First-principles data

## InP
RPBE results
hole mass (harmonic mean over directions): 0.097 m_e
experiment: hole mass 0.4 m_e (sphalerite)